DFT results

Within MACE-MPA-0 (machine-learned potential), Mg2CuNiGe2 (Ibam) is found to have a GH of 30.45 GPa, a Young's modulus (Voigt–Reuss–Hill average) of 80.50 GPa, a νH of 0.322, a longitudinal wave velocity of the polycrystalline aggregate of 4.654 km s⁻¹, a vt (polycrystal) of 2.386 km s⁻¹ and a Debye temperature (elastic) of 313.4 K.